When one impact of a neutral 25 eV Ar atom on amorphous SiO2 with 2.1 OSiMe3 and 2.1 OH per nm² (incident along the normal, on a line that passes 1.65 Å from H 1.5 Å above the top and 0.92 Å from O 1.2 Å below the top, slab at 0 K) is calculated with r2SCAN molecular dynamics (remark: the total energy wasn't well conserved; one trajectory, not a mean; a learned potential made the glass), the energy of the most energetic O recoil in the target is 6.67 eV, the energy of the most energetic Si recoil in the target is 2.39 eV, the energy of the most energetic H recoil in the target is 1.14 eV and the energy of the most energetic C recoil in the target is 1.95 eV.